Calculated properties

With rev-vdW-DF2//r2SCAN+rVV10, we obtain for the reaction O-H* + O-As(NMe2)2* → (O)2As(NMe2)* + HNMe2 (later ligand exchange; following O-H* + As(NMe2)3 → O-As(NMe2)2* + HNMe2; the grafted As is bonded to one O of the surface) on OH-covered a-SiO2 with 4.1 OH sites per nm² (simulation box cross-sectional area: 1.45 nm2) (remark: r2SCAN+rVV10 missed its lab check on barriers; a lower path may exist; one patch of a glass that a learned potential made; the saddle covers only part of the step) a barrier height ΔE‡ of 0.87 eV and a backward activation energy from the adsorbed product complex of 0.59 eV.